Q: What does LAK on r2SCAN geometries give for GaAs (F-43m) at a substitutional Hg doping level of 3.4×10²⁰ cm⁻³ (Ga-site dopant fraction x = 1.56%) (neutral dopants in a periodic supercell, undoped r2SCAN lattice parameters, without SOC) (remark: not checked against measurements)?
A: The EV − EF is 0.128 eV and the height of the conduction-band minimum (CBM) above the Fermi energy is 1.439 eV.

Q: What does TASK on r2SCAN geometries give for GaSb (F-43m) at a substitutional Ge doping level of 2.7×10²⁰ cm⁻³ (Sb-site dopant fraction x = 1.56%) (ordered neutral dopants, r2SCAN+rVV10 lattice parameters of the pristine host, spin-orbit coupling neglected) (remark: not checked against measurements)?
A: The EV − EF is 0.174 eV and the height of the conduction-band minimum (CBM) above the Fermi energy is 1.052 eV.

Task: estimate the HSE06 on r2SCAN geometries result for GaP (F-43m) with Mg on 6.25% of the Ga sites (1.5×10²¹ cm⁻³) (periodic array of neutral dopants, at the undoped r2SCAN lattice, no spin-orbit coupling) (remark: not checked against measurements).
Answer: Fermi level position below the VBM in a rigid-band model of the undoped host with the same number of holes 0.341 eV and DOS at the Fermi level in the rigid-band approximation (undoped host, same hole density) 7.1e+21 per eV per cm³

Q: What does LAK on r2SCAN geometries give for BAs (F-43m) at a substitutional Be doping level of 5.7×10²⁰ cm⁻³ (B-site dopant fraction x = 1.56%) (neutral dopants in a periodic supercell, undoped r2SCAN lattice parameters, without SOC) (remark: not checked against measurements)?
A: The Fermi level position below the VBM in a rigid-band model of the undoped host with the same number of holes is 0.249 eV and the DOS at the Fermi level in the rigid-band approximation (undoped host, same hole density) is 3.6e+21 per eV per cm³.